Simulation summary

According to PET-OMat-S (machine-learned potential), monoclinic Sn$_2$Cu$_2$As$_3$Sb (No. 5) has an enthalpy of formation of 0.01 eV per atom. At the MACE-MPA-0 (machine-learned potential) level, ZrGaSe (P4/nmm) shows an enthalpy of formation of -0.96 eV per atom. At the vdW-DF-cx level, Sr3Cu2O5 (Immm) (remark: doubtful: it includes the strain energy of another functional's geometry) shows an enthalpy of formation of -2.18 eV per atom. At the PBEsol+D3(BJ) level, monoclinic Zn$_2$Cs$_2$STe$_2$ (No. 12) (remark: doubtful: it includes the strain energy of another functional's geometry) shows an enthalpy of formation of -0.81 eV per atom. According to DFT (LDA), BaCaAsF (P4/nmm) (remark: doubtful: it includes the strain energy of another functional's geometry) has an enthalpy of formation of -2.24 eV per atom. At the DFT (PBEsol) level, monoclinic Lu$_4$YLa$_3$O$_{12}$ (No. 6) shows an enthalpy of formation of -3.58 eV per atom. At the DFT (PBEsol) level, HfMoGe (Pnma) shows an enthalpy of formation of -0.60 eV per atom. According to hybrid DFT (HSE06), monoclinic ScLaGeO$_5$ (No. 15) has an enthalpy of formation of -3.01 eV per atom. According to rev-vdW-DF2, monoclinic Ag$_2$N$_2$C$_2$SO (No. 6) has an enthalpy of formation of 0.00 eV per atom. At the r²SCAN+rVV10 level, tetragonal Ga$_2$Y$_2$Mg (No. 127) (remark: doubtful: it includes the strain energy of another functional's geometry) shows an enthalpy of formation of -0.66 eV per atom. According to rev-vdW-DF2, rhombohedral ordered Hf$_{0.75}$Ti$_{0.25}$Te$_2$ (No. 166) has an enthalpy of formation of -0.82 eV per atom. At the DFT (r2SCAN) level, monoclinic Nb$_3$AsS$_6$ (No. 11) shows an enthalpy of formation of -0.86 eV per atom.